Calculated properties

When a surface O atom (bonded to Si, and to W of the adsorbate; 0.4 Å below the adsorbate-free surface's top heavy atom; one of 2 alike) beside the adsorbed product of the step O-H* + O-WF5* → (O)2WF4* + HF (earlier: WF6 binds at O-H and loses F as HF) on amorphous SiO2 surface with OH at an areal density of 4.1 nm⁻² (θ = 0.69 nm⁻²) is calculated with r2SCAN ΔSCF on r2SCAN+rVV10 geometries (remark: its lab check passed, but had no case like this; one small patch, and a learned potential made the glass; the surface is metastable, as it has a lower form; the product may have lower forms), the E_B(O 1s) (adsorbate-free surface E_vac = 0, calibrated to one experimental line) is 538.14 eV, the O 1s CLS relative to the substrate component is -0.06 eV, the initial-state contribution to the substrate-referenced oxygen 1s binding-energy shift is 0.70 eV and the final-state term of ΔE_B(O 1s) relative to the substrate peak is -0.76 eV.